{"compound": "β-zirconium monosilicide", "system": "partner: GaN(10-10)", "method": "PBEsol with HSE06's edges", "electron Schottky barrier ΦBn at the interface with GaN(10−10) from PBEsol using HSE06 band edges [eV]": 1.08, "p-type Schottky barrier height on GaN(10−10) (PBEsol with HSE06 band edges) [eV]": 2.12}
{"compound": "Ca4Ge3Si", "space_group": "Pm", "system": "partner: GaN(10-10), face: (2 1 0)", "method": "PBEsol with HSE06's edges", "electron Schottky barrier ΦBn at the interface with GaN(10−10) from PBEsol using HSE06 band edges [eV]": 1.26, "p-type Schottky barrier height on GaN(10−10) (PBEsol with HSE06 band edges) [eV]": 1.93}